{"compound": "Fe7CoRh6", "space_group": "P4/mmm", "system": "(107) surface", "method": "DFT-r2SCAN", "work function [eV]": 4.80}